DFT results

Calculations on Cd3Si8C8 (space group P3m1) with r²SCAN yield a magnetization M of 0.00 μB per atom. With r²SCAN, we obtain for Y2RhIn8 (space group P4/mmm) a magnetization M of 0.00 μB per atom.